Calculated properties

3C-SiC, V_Si center, 3C polytype, charge -1, spin 3/2, about Td symmetry, nucleus: Si with 4 C at 1.88 to 1.89 Å, 3.58 Å from the atom with the most spin, mean of 6 alike by DD-PBE0 on HSE06 geometries (remark: the isotropic part lacks core polarization) => ²⁹Si Fermi contact term 0.45 MHz, b(²⁹Si) (A∥ = a + 2b) -0.12 MHz
trigonal V2N [P-31m], diffusion of interstitial W by r2SCAN (remark: not checked against measurements) => relative energy of the true interstitial configuration, referenced to the most stable configuration with the atom on a host site 0.67 eV
polar tetragonal (P4mm) PbTiO3(001) slab between the (001) faces of two short-circuited chromium electrodes, 17 cation planes thick, ending in TiO2, bcc Cr strained to fit the film, abrupt single-domain model, at the interface that the polarization points toward by r2SCAN+rVV10 (remark: not checked against measurements) => interfacial O–Cr contact density (O in the film, Cr in the electrode) 13.3 per nm², closest O(film)···Cr(electrode) contact 1.94 Å, mean contact distance d(O_film–Cr_electrode) 1.94 Å, interfacial Ti–Cr contact density (Ti in the film, Cr in the electrode) 33.2 per nm², closest Ti(film)···Cr(electrode) contact 2.63 Å, mean contact distance d(Ti_film–Cr_electrode) 2.72 Å
elementary step AlCl3I* → AlCl3* + I* at the Al/Sc-terminated (111) surface of Al3Sc by rev-vdW-DF2 (remark: this method missed its lab check) => activation energy (Ea) relative to the adsorbed reactant state 0.16 eV
uncovered, distorted (100) face of TaN in its cubic phase, Hf atom (bonded to 3 N and 5 C, and to N of the surface) of intact adsorbed HfCp(NMe2)3, coverage 0.65 per nm² by r2SCAN+rVV10 (remark: the thin slab distorts; the surface is metastable, as it has a lower form; a bond of the surface opens) => minimum bond distance r_min(Hf–N) 2.23 Å, longest Hf–N bond 2.40 Å, minimum bond distance r_min(Hf–C) 2.58 Å, longest Hf–C bond 2.70 Å, hafnium–nitrogen bond distance to the surface 2.06 Å, height relative to the topmost heavy atom of the surface before adsorption 2.1 Å
monoclinic HfO2 [P21/c], C_O center, on the O site with 3 Hf neighbours at a mean 2.08 Å, net spin 0 μB at charge +2 and 1 μB at charge +1, in a metastable form at charge +2 by DD-r2SCAN (remark: one charge is never the lowest (negative U); the spin is unsure; a lower electronic state was found; such values missed their lab check) => lattice relaxation energy in charge state +2, starting from the relaxed structure of charge state +1 1.30 eV, SHR in charge state +2, from the geometry of charge state +1 31, effective harmonic phonon energy of the q = +2 potential energy curve in the +2/+1 configuration coordinate diagram 36 meV, lattice relaxation energy in charge state +1, starting from the relaxed structure of charge state +2 1.27 eV, SHR in charge state +1, from the geometry of charge state +2 32, effective harmonic phonon energy of the q = +1 potential energy curve in the +2/+1 configuration coordinate diagram 34 meV
gas-phase ion-pair formation e⁻ + P(OMe)2 → P(OMe)⁺ + OCH3⁻ + e⁻ by B2GP-PLYP-D3(BJ)//ωB97X-D3(BJ) (remark: not checked against measurements) => minimum energy thermochemically required for the reaction at 0 K 9.93 eV
bilayer HfSe2 (antiparallel, AbC AcB stacking), under a vertical pressure of 1 GPa, sites lettered from the bottom, anions in capitals by optB86b-vdW (remark: not checked against measurements) => VB edge position relative to E_vac on the upper side -5.531 eV, conduction band minimum relative to the top vacuum level -5.128 eV
a-Ga2O3, Ga atom (bonded to 5 O; 3.85 Å from the defect) at an O vacancy holding one H (charge +1; as H on metal; the missing O was bonded to 3 Ga; nearest metals Ga at 1.7 Å, Ga at 1.9 Å, Ga at 2.1 Å, Ga at 3.3 Å and Ga at 3.4 Å) by HSE06 on r2SCAN geometries (remark: such values missed their lab check; a learned potential made the glass) => nuclear quadrupole coupling constant C_Q of ⁷¹Ga -26.8 MHz
Cu native-oxide surrogate, Cu2O(100) with 5.6 bridging OH per square nanometer, reaction O-H* + HfCp(NMe2)3 → O-Hf(C5H5)(NMe2)2* + HNMe2 (HfCp(NMe2)3 = (cyclopentadienyl)tris(dimethylamido)hafnium), 1.43 nm² cell, gas at 10 Pa by transition-state theory on r2SCAN+rVV10 (remark: this method missed its lab check on sticking probabilities) => base-10 logarithm of the per-site net rate in s⁻¹ at 150 °C, assuming no competing reactions 4.1, base-10 logarithm of the per-site net rate in s⁻¹ at 250 °C, assuming no competing reactions 4.1, base-10 logarithm of the per-site net rate in s⁻¹ at 350 °C, assuming no competing reactions 3.9, base-10 logarithm of the per-site net rate in s⁻¹ at 450 °C, assuming no competing reactions 3.2
β-Si3N4 [P63/m], Bi on Si's site by r2SCAN => r_min(Bi–N), charge state q = 0 2.15 Å, off-centre displacement of the Bi atom at charge 0 1.89 Å, r_min(Bi–N), charge state q = -1 2.15 Å, off-centre displacement of the Bi atom at charge -1 1.86 Å, r_min(Bi–N), charge state q = -2 2.19 Å, off-centre displacement of the Bi atom at charge -2 2.03 Å
bare TiN(100), C atom (bonded to 3 H and Ga, and to Ti of the surface) of intact adsorbed GaMe3, coverage 0.86 per nm² by RPBE ΔSCF on r2SCAN+rVV10 geometries (remark: its lab check passed, but had no case like this; the hole is probably overscreened in this small cell) => C 1s core-electron binding energy (CEBE) from EF on a scale anchored to one measured line 284.55 eV
gas-phase reaction SiH3Cl → SiHCl + H2 by transition-state theory on CCSD(T)//PBE0-D3(BJ) (remark: not checked against measurements) => log10 of the high-pressure-limit rate constant in s⁻¹ at 200 °C -15.4, log10 of the high-pressure-limit rate constant in s⁻¹ at 300 °C -10.2, log10 of the high-pressure-limit rate constant in s⁻¹ at 400 °C -6.6
cubic Mo3Si [Pm-3n], O bound to the Si vacancy by RPBE on rescaled r2SCAN geometries (remark: not checked against measurements) => base-10 logarithm of the number of vacancies per host atom needed to bind half of the oxygen atoms at 100 °C -30.4, base-10 logarithm of the number of vacancies per host atom needed to bind half of the oxygen atoms at 400 °C -17.2, base-10 logarithm of the number of vacancies per host atom needed to bind half of the oxygen atoms at 800 °C -11.0
the Σ73 (981)[-111] symmetric tilt grain boundary in bcc Mo by r2SCAN => radius of the largest empty sphere, measured to the nearest atom center 2.01 Å
bare (110) face of tungsten, reaction Hf(NMe2)4 → Hf(NMe2)3* + NMe2* (Hf(NMe2)4 = tetrakis(dimethylamido)hafnium) at a full inhibitor layer of pyridine (bound by pyridine → C5H4N* + ½ H2; 4.7 per nm²), less one molecule per cell,, 1.48 nm² cell by r2SCAN+rVV10 (remark: the inhibitors move aside, over an unknown barrier) => atoms-in-molecules (AIM) charge of the reacting W atom at the transition state 0.37 e, atoms-in-molecules (AIM) charge of the reacting Hf atom at the transition state 2.35 e, atoms-in-molecules (AIM) charge of the reacting N atom at the transition state -1.18 e
amorphous In-Ga-Zn-O (In:Ga:Zn = 1:3:2), O atom (bonded to 1 In and 2 Ga; 3.41 Å from the defect) at an O vacancy holding one H (charge +1; as H on metal; the missing O was bonded to 2 In, 1 Ga and 1 Zn; nearest metals Ga at 1.7 Å, In at 2.1 Å, In at 2.6 Å, Zn at 2.6 Å and Ga at 3.7 Å) by LAK on r2SCAN geometries (remark: such values missed their lab check; a learned potential made the glass) => NQCC C_Q for ¹⁷O 4.58 MHz
SiHOC(CH3)(CHC(CH3)(O))* → SiOC(CH3)(CHC(CH3)(O))* + H* on the Si-terminated (011) surface of MnP-type RhSi (b < a < c) by optB88-vdW//rev-vdW-DF2 (remark: not checked against measurements) => energy change of the surface reaction, each species adsorbed on its own 0.55 eV
short-circuited CoSi2/o-Hf0.5Zr0.5O2/CoSi2 heterostructure (polar Pca2_1 phase, Si-terminated electrodes, all layers (001)-oriented), 12 cation planes thick, ordered alloy, fluorite-type CoSi2 strained to fit the film, abrupt single-domain model, polarization counted from cubic fluorite, planes counted from the interface that the polarization points away from by r2SCAN+rVV10 (remark: not checked against measurements; the electrode is strained by up to 5.1%) => layer-resolved density of states at EF for cation layer 7 1.4e-07 per eV per cation, layer-resolved density of states at EF for cation layer 8 1.7e-06 per eV per cation, layer-resolved density of states at EF for cation layer 9 2.7e-05 per eV per cation, layer-resolved density of states at EF for cation layer 10 0.00038 per eV per cation, layer-resolved density of states at EF for cation layer 11 0.0048 per eV per cation, layer-resolved density of states at EF for cation layer 12 0.14 per eV per cation
GaN (wurtzite), Lu content 8.33% of cation sites, (0001) film at -2% biaxial strain, one quasi-random Ga44Lu4N48 cell by r2SCAN (remark: not checked against measurements) => kt² 1.0 %
AlHBr2 on Al-terminated γ-TiAl(110) by r2SCAN+rVV10//rev-vdW-DF2 (remark: the same calculation in rev-vdW-DF2 missed its lab check on binding energies; the slab's lower magnetic state isn't used) => Gibbs free energy change on adsorption (harmonic) at 200 °C and 10 Pa -0.98 eV, Gibbs free energy change on adsorption (harmonic) at 300 °C and 10 Pa -0.71 eV, Gibbs free energy change on adsorption (harmonic) at 400 °C and 10 Pa -0.45 eV
pair of neutral Rb and Hg atoms in vacuum, lowest electronic state found, relative to the separate atoms by scalar-relativistic ωB97M-V (remark: not checked against measurements) => energy relative to the separated atoms at R = 2.4 Å 2.334 eV, energy relative to the separated atoms at R = 2.6 Å 1.290 eV, energy relative to the separated atoms at R = 2.8 Å 0.682 eV, energy relative to the separated atoms at R = 3 Å 0.333 eV, energy relative to the separated atoms at R = 3.25 Å 0.104 eV, energy relative to the separated atoms at R = 3.5 Å 0.003 eV
amorphous In-Ga-Zn-O (In:Ga:Zn = 5:1:3), O atom (bonded to 4 In; 3.05 Å from the defect) at an O vacancy holding one H (charge +1; as H on metal; the missing O was bonded to 3 In and 1 Zn; nearest metals In at 2.0 Å, In at 2.4 Å, In at 2.5 Å, Zn at 2.9 Å and In at 3.4 Å) by HSE06 on r2SCAN geometries (remark: such values missed their lab check; a learned potential made the glass; the structure isn't a minimum in HSE06) => NQCC C_Q for ¹⁷O 3.36 MHz
an adlayer of atomic I on Hf/N-terminated HfN(100), 1.03 nm² cell by optB88-vdW//rev-vdW-DF2 (remark: not checked against measurements; lies above a mixture of thinner and denser layers in rev-vdW-DF2; the program warned about an electronic state) => average formation energy per adsorbate at a coverage of 6.8 nm⁻², relative to gas-phase I2 -2.18 eV
gaseous CH2CHCCF2 by ωB97M-V//ωB97X-D3(BJ) (remark: not checked against measurements) => adiabatic electron affinity EA_ad 1.75 eV
breaking of the Zr-O bond by aqueous F⁻ in zirconium silicate modeled as the cluster Zr(OH)3-OSi(OH)3, 3 further explicit waters, etchant at 1 mol/L, a path on which the metal first binds the new group by LC-ωPBE-D3(BJ)/SMD//B3LYP-D4 (remark: this method missed its lab check; includes the metal's uptake of water; the metal may hold too few waters; forms with a further bridge, which can be much lower, were left out) => free energy of the product complex with respect to the isolated reactants at 25 °C -11.5 kJ/mol
the gas-phase reaction [B(SH)3]2 → 2 B(SH)3 by ωB97M-V//PBE0-D3(BJ) (remark: not checked against measurements; the dimer is a loose pair) => ΔH_298K of dissociation 14.1 kJ/mol, Gibbs free energy change of the reaction at 298 K and 1 bar -27 kJ/mol, Gibbs free energy change of the reaction at 500 K and 1 bar -59 kJ/mol, Gibbs free energy change of the reaction at 700 K and 1 bar -92 kJ/mol
gas-phase reaction TiF3Cl → TiF2Cl + F by a collision-limit estimate on PBE0-D3(BJ) (remark: not checked against measurements) => log10(k∞,max/s⁻¹) at 200 °C -40.8, log10(k∞,max/s⁻¹) at 300 °C -30.6, log10(k∞,max/s⁻¹) at 400 °C -23.5
GaP, Ge_P center, charge -1, no free-carrier scattering, 1e20 defects/cm³ by HSE06 (partly with r2SCAN force constants) + T-matrix and Boltzmann transport (remark: the same calculation in r2SCAN missed its lab check on dopants that give free carriers; the defect's scattering is probably a little low) => κ_lat at 300 K with boundary scattering (L = 20 nm) 7.20 W/m·K, κ_lat at 300 K with boundary scattering (L = 100 nm) 17.0 W/m·K, κ_lat at 300 K with boundary scattering (L = 1000 nm) 37.1 W/m·K
amorphous In-Ga-Zn-O (In:Ga:Zn = 4:1:1), Ga atom (bonded to 5 O; 3.44 Å from the defect) at interstitial H (charge +1; as a hydroxyl; nearest metals In at 2.7 Å, In at 2.8 Å, In at 2.9 Å, In at 3.0 Å and In at 3.1 Å) by LAK on r2SCAN geometries (remark: such values missed their lab check; a learned potential made the glass; includes a lasting rearrangement of the glass) => nuclear quadrupole coupling constant C_Q of ⁷¹Ga 15.4 MHz
wurtzite AlN [P63mc], P on N's site, charge +1, spin 1/2, about C3v symmetry, nucleus: N with 4 Al at 1.88 to 1.91 Å, 3.15 Å from the atom with the most spin, mean of 3 alike by r2SCAN on HSE06 geometries => CQ(¹⁴N) 0.20 MHz, site spin magnetisation (Voronoi-cell integration) 0.048 electrons
gaseous CoH, name: cobalt monohydride by CCSD(T)//ωB97X-D3(BJ) (remark: not checked against measurements; spin-contaminated; a ground state's spin is unsure) => adiabatic electron affinity EA_ad 0.64 eV